DFT results

MgO(100) surface without adsorbates, one impact of a neutral 5 eV H atom, incident along the normal, on a line that passes 1.09 Å from O at the top and 1.11 Å from Mg at the top, slab at 0 K, depths below the host's highest atom, negative above it / r2SCAN molecular dynamics (remark: one trajectory, not a mean) / distance from the projectile to the nearest atom at 11.9 fs: 0.81 Å / distance from the projectile to the nearest atom at 15.4 fs: 1.34 Å / distance from the projectile to the nearest atom at 55.2 fs: 0.90 Å / distance from the projectile to the nearest atom at 106.2 fs: 0.92 Å / distance from the projectile to the nearest atom at 156.6 fs: 0.89 Å / distance from the projectile to the nearest atom at 217.4 fs: 0.89 Å